formula, symmetry, case, functional, result
HfSnS2Se2, P2/m, (100) in-plane biaxial strain of +3%, PBE+D3(BJ), calculated VBM–CBM gap 0.00 eV
CuAu-ordered GaAlN2, P-4m2, -1% uniaxial strain along [001], revPBE+D3(BJ), average volume per atom 10.8 A^3/atom
Li7Mn4IrO12, C2, -, hybrid DFT (HSE06), total magnetic moment per atom 0.58 μ_B/atom
spinel MgTi2O4, -, (001) in-plane biaxial strain of -2.4%, PBE+D2, electronic density of states near the Fermi level (within about 0.4 eV) 0.567 states/eV per atom; energy difference ΔE with respect to the unstrained lattice 7.632 meV per atom; mean in-plane normal stress in the tension-positive convention -4.762 GPa